Simulation summary

Q: What does r²SCAN+D3(BJ)-ATM give for C2N2 (Pbca)?
A: The average volume per atom is 16.5 Å³/atom.

Task: estimate the HSE06 result for TaTlK2Se4 (I-42m) (using the Rb2TlTaSe4 cell parameters).
Answer: calculated Eg (direct) 3.035 eV

Task: estimate the r²SCAN+D3(BJ)-ATM result for Al6BAs7 (R3m).
Answer: average volume per atom 21.4 Å³/atom

Task: estimate the HSE06+D3 result for CaN2Cl2 (C2/m) ((001) in-plane biaxial strain of +0.8%) (remark: without LO-TO splitting).
Answer: highest optical phonon frequency at Γ 2551 cm-1

Q: What does PET-MAD-S 1.6 (machine-learned potential) give for ordered Mg0.125Hg0.875S0.125Se0.875 (P3m1) (using the MgCd7SSe7 cell parameters) (remark: without LO-TO splitting)?
A: The highest optical phonon frequency at Γ is 306 cm-1.

Q: What does r²SCAN give for AlGa2In3As6 (P-4m2)?
A: The calculated band gap is 0.58 eV.

Task: estimate the BLYP result for sodium bismuth sulfide (R-3m).
Answer: average volume per atom 25.8 Å³/atom

Task: estimate the r²SCAN+rVV10 result for Sc2CuO (R3m) (+3% equibiaxial strain in (0001), other strain components zero).
Answer: calculated band gap 0.00 eV

Task: estimate the HSE06 result for AlB2-type magnesium diboride (P6/mmm) (+4.5% shear deformation between [1-100] and [11-20]).
Answer: lowest optical phonon frequency at Γ (imaginary shown as negative) 324.4 cm-1

Task: estimate the r²SCAN+SOC result for RhSrBaGe (R3m).
Answer: calculated band gap 0.00 eV

Q: What does r²SCAN give for PbSc3 (P63/mmc)?
A: The lowest optical phonon frequency at Γ (imaginary shown as negative) is 76.42 cm-1.

Task: estimate the WC result for Cd3Se2Te (P3m1) (+3% biaxial strain in the (0001) plane).
Answer: strain energy 12.33 meV atom⁻¹ and average in-plane stress (tensile positive) 2.110 GPa

Task: estimate the HSE06 result for SnAlY (P-6m2) (remark: without LO-TO splitting).
Answer: highest optical phonon frequency at Γ 332 cm-1

Task: estimate the AM05 result for delafossite CoPdO2 (R-3m).
Answer: average volume per atom 10.1 Å³/atom

Task: estimate the PBEsol result for Ni2TiTaGe4 (P4mm) (at p = 10 GPa) (remark: without LO-TO splitting).
Answer: highest optical phonon frequency at Γ 311 cm-1

Task: estimate the HSE06+BSE result for Cs2H2S (I4/mmm).
Answer: Eb (lowest direct exciton) 0.720 eV, first bright exciton energy EX 2.996 eV and index of refraction at 589 nm (excitons included) 2.166